First-principles data

Compound & Case & Method & Remark & Result \\
\hline
interstitial N at the coincidence interface of Al-terminated θ-CuAl2(001) with Ti(0001) & one solute atom per 1.08 nm², matched at 3:15 surface cells, rotated by 15°, Ti strained by 0.1% and -3.6% & RPBE & not checked against measurements; an idealized interface, with no sites tried inside the Ti; the partner has distorted; the interface was relaxed in a higher electronic state & ΔE$_{seg}$ for the preferred segregation site, vs an interstitial site in bulk CuAl$_2$ (<0 = bound) -1.81 eV \\
interstitially dissolved H at the (112)[1$\bar{1}$0] symmetric tilt boundary in θ-CuAl$_2$ & most stable interstitial site, one solute atom per 0.83 nm² & r2SCAN meta-GGA & not checked against measurements & ΔE$_{seg}$ (bulk interstitial reference in CuAl$_2$, negative = segregation favored) -0.12 eV \\
interstitial H at the metastable form of the coincidence interface of Al-terminated θ-CuAl2(001) with N-terminated WC-type TaN(0001) & one solute atom per 1.08 nm², matched at 3:15 surface cells, rotated by 15°, TaN strained by 0.1% and -3.7% & RPBE & not checked against measurements; an idealized interface, with no sites tried inside the TaN; the clean interface may be only metastable; a lower structure may exist & ΔE$_{seg}$ for the preferred segregation site, vs an interstitial site in bulk CuAl$_2$ (<0 = bound) -0.38 eV \\
interstitial H at the coincidence interface of Al-terminated θ-CuAl2(001) with O-terminated α-quartz SiO2(0001) & one solute atom per 1.08 nm², matched at 3:5 surface cells, rotated by 15°, SiO2 strained by 3.5% and -0.4% & DFT (PBEsol) & not checked against measurements; an idealized interface, with no sites tried inside the SiO2; the partner has distorted & ΔE$_{seg}$ for the preferred segregation site, vs an interstitial site in bulk CuAl$_2$ (<0 = bound) -0.68 eV \\
interstitial O at the coincidence interface of Al-terminated θ-CuAl2(001) with two sheets of graphene & most stable interstitial site, one solute atom per 1.08 nm², matched at 3:20 surface cells, rotated by 15°, graphene strained by 3.5% and -0.4% & r²SCAN+rVV10 & not checked against measurements; an idealized interface, with no sites tried inside the graphene & ΔE$_{seg}$ (bulk interstitial reference in CuAl$_2$, negative = segregation favored) -0.52 eV \\